ordered Ta3Al0.5Ga0.5 in C2/m, periodic 2/2 multilayer; r2SCAN; average distance d_avg from Al to the 12 nearest atoms: 2.915 angstrom; average distance d_avg from Ga to the 12 nearest atoms: 2.912 angstrom